{"formula": "a Ge dangling bond (backed by two Si and one Ge) with added F near the interface of SiO2 on relaxed Si0.75Ge0.25(001)", "case": "0.9 Å into the Si0.75Ge0.25 from interface 1", "xc": "HSE06", "remark": "one site in one model; one charge is only metastable; a lower structure may be missing; the passivant doesn't stay bonded at the defect; the defect moves or rebonds away from this site; this method missed its lab check", "thermodynamic charge transition level ε(0/-1) referenced to the Si0.75Ge0.25 valence band maximum [eV]": 1.73, "thermodynamic charge transition level ε(0/-2) referenced to the Si0.75Ge0.25 valence band maximum [eV]": 1.54, "thermodynamic charge transition level ε(-1/-2) referenced to the Si0.75Ge0.25 valence band maximum [eV]": 1.34}